Calculated properties

Ba2CuAgC (space group P4/mmm, no. 123) | SOGGA | density of states within about 0.2 eV of the Fermi level 0.436 states/eV per atom
VH (space group Cccm) | vdW-DF3-opt2 | density of states within about 0.2 eV of the Fermi level 0.339 states/eV per atom | mean Fermi velocity 4.185 10⁵ m/s
HfIrGa (space group F-43m, no. 216), keeping the HfIrSn lattice | r2SCAN | density of states within about 0.2 eV of the Fermi level 1.576 states/eV per atom | mean Fermi velocity 2.240 10⁵ m/s
face-centered cubic Pd | HSE06 | density of states within about 0.2 eV of the Fermi level 1.494 states/eV per atom | mean Fermi velocity 3.750 10⁵ m/s
Mg3Ca (space group Pm-3m, no. 221), keeping the Mg3Y lattice | r2SCAN | density of states within about 0.2 eV of the Fermi level 0.561 states/eV per atom | Drude plasma energy (mean over directions) 6.447 eV | resistivity times mean free path, ρλ (mean over directions) 10.19 10⁻¹⁶ Ω m²
Sn2C (space group I-4m2, no. 119) | r2SCAN | density of states within about 0.2 eV of the Fermi level 0.323 states/eV per atom
Hf2CuB2 (space group Cmmm, no. 65) | HSE06 | density of states within about 0.2 eV of the Fermi level 0.297 states/eV per atom
WTaRuNi (space group Pmmm, no. 47) | r2SCAN | density of states within about 0.2 eV of the Fermi level 0.679 states/eV per atom | mean Fermi velocity 5.133 10⁵ m/s | Drude plasma energy (mean over directions) 6.477 eV | resistivity times mean free path, ρλ (mean over directions) 7.224 10⁻¹⁶ Ω m²
RbSi (space group P3m1) | HSE06+D3(BJ) | density of states within about 0.2 eV of the Fermi level 0.241 states/eV per atom
PtGe2 (space group Fm-3m, no. 225) | rev-vdW-DF2 | density of states within about 0.2 eV of the Fermi level 0.463 states/eV per atom | mean Fermi velocity 7.442 10⁵ m/s | shear modulus (Hill average) 12.93 GPa | Young's modulus (Hill average) 37.33 GPa | elastic constant C11 139.4 GPa | elastic constant C12 96.69 GPa
infinite-layer SrCuO2 (space group P4/mmm, no. 123) | r2SCAN | density of states within about 0.2 eV of the Fermi level 0.174 states/eV per atom | mean Fermi velocity 6.911 10⁵ m/s
LaCuZnAl2 (space group I-4m2, no. 119), keeping the LaAuZnAl2 lattice | BLYP | density of states within about 0.2 eV of the Fermi level 0.495 states/eV per atom
Sc4PAs3 (space group Cmmm, no. 65), +3% uniaxial strain parallel to [010] | r2SCAN | density of states within about 0.2 eV of the Fermi level 0.103 states/eV per atom | energy relative to the unstrained cell 9.790 meV/atom | uniaxial stress, positive in tension 4.968 GPa
TiZnBi (space group I4/mmm, no. 139) | LDA | density of states within about 0.2 eV of the Fermi level 0.688 states/eV per atom
Co2NiAl3 (space group C2/m, no. 12), -4.5% isotropic strain within the (001) plane | r2SCAN | density of states within about 0.2 eV of the Fermi level 0.410 states/eV per atom | energy relative to the unstrained cell 45.92 meV/atom | mean in-plane stress, positive in tension -14.44 GPa
PdAuIn2 (space group P4/mmm, no. 123), 15 GPa | WC+SOC | density of states within about 0.2 eV of the Fermi level 0.241 states/eV per atom | mean Fermi velocity 11.09 10⁵ m/s
CdPd5As (space group P4/mmm, no. 123) | optB86b-vdW | density of states within about 0.2 eV of the Fermi level 0.368 states/eV per atom
Ti2Zr4N3 (space group Cm, no. 8), keeping the Ti2Nb4N3 lattice | HSE06 | density of states within about 0.2 eV of the Fermi level 0.484 states/eV per atom
NbAlCo4 (space group F-43m, no. 216) | HSEsol | density of states within about 0.2 eV of the Fermi level 0.546 states/eV per atom
HfFe5 (space group F-43m, no. 216), 7.5 GPa | HSE06 | density of states within about 0.2 eV of the Fermi level 0.173 states/eV per atom | spin polarisation near the Fermi level 51.69 % | largest spin moment on one atom 3.151 μB
PdIn (space group Pm-3m) | LDA+SOC | density of states within about 0.2 eV of the Fermi level 0.339 states/eV per atom | mean Fermi velocity 10.16 10⁵ m/s
TaAu (space group P4/mmm), on the lattice of TaPt | r2SCAN | density of states within about 0.2 eV of the Fermi level 0.604 states/eV per atom | mean Fermi velocity 6.883 10⁵ m/s | Drude plasma energy (mean over directions) 7.362 eV | Drude plasma energy (in the basal plane) 8.079 eV | Drude plasma energy (along c) 5.664 eV | resistivity times mean free path, ρλ (mean over directions) 7.146 10⁻¹⁶ Ω m²
RuNiCu (space group P3m1, no. 156) | PBEsol | density of states within about 0.2 eV of the Fermi level 1.103 states/eV per atom | mean Fermi velocity 3.200 10⁵ m/s | shear modulus (Hill average) 97.94 GPa | Young's modulus (Hill average) 258.0 GPa | elastic constant C11 404.1 GPa | elastic constant C12 188.0 GPa
Mo7Ag (space group P4/mmm, no. 123) | r2SCAN | density of states within about 0.2 eV of the Fermi level 0.799 states/eV per atom
HfTiZr6 (space group Cmmm, no. 65), keeping the HfTiNb6 lattice | r2SCAN | density of states within about 0.2 eV of the Fermi level 1.173 states/eV per atom
Ta2Zr2Ru (space group I4/mmm) | r2SCAN (remark: doubtful: it relaxed to a cell whose proportions differ from the given one's by over 8%) | density of states within about 0.2 eV of the Fermi level 0.852 states/eV per atom | shear modulus (Hill average) 60.34 GPa | Young's modulus (Hill average) 157.9 GPa | elastic constant C11 259.0 GPa | elastic constant C12 71.09 GPa | elastic constant C13 91.64 GPa
Ir3Ga2Al (space group P4/mmm), +1.5% biaxial strain in the (001) plane, other dimensions held | LDA (remark: doubtful: the average over energy may be far from the value at the Fermi level itself, and can even change the other way) | density of states within about 0.2 eV of the Fermi level 0.429 states/eV per atom
HfAgGa (space group P-6m2, no. 187), keeping the HfPdGa lattice | mBEEF | density of states within about 0.2 eV of the Fermi level 0.514 states/eV per atom | mean Fermi velocity 4.852 10⁵ m/s
VS (space group P-6m2, no. 187) | HSE06 | density of states within about 0.2 eV of the Fermi level 0.589 states/eV per atom | mean Fermi velocity 4.384 10⁵ m/s
AuSn2 (space group Pnnm, no. 58), +4.5% (010) biaxial strain, out-of-plane dimension fixed | PBEsol | density of states within about 0.2 eV of the Fermi level 0.472 states/eV per atom | energy relative to the unstrained cell 37.14 meV/atom | mean in-plane stress, positive in tension 4.396 GPa
CsCl-type RhIn (space group Pm-3m, no. 221), +1.6% isotropic strain within the (110) plane | HSE06 | density of states within about 0.2 eV of the Fermi level 0.375 states/eV per atom | mean Fermi velocity 5.652 10⁵ m/s | energy relative to the unstrained cell 5.636 meV/atom | mean in-plane stress, positive in tension 3.173 GPa
NbCoGa2 (space group P4/mmm, no. 123) | r²SCAN+rVV10 | density of states within about 0.2 eV of the Fermi level 0.371 states/eV per atom | mean Fermi velocity 5.370 10⁵ m/s | spin polarisation near the Fermi level -1.64 % | largest spin moment on one atom 0.810 μB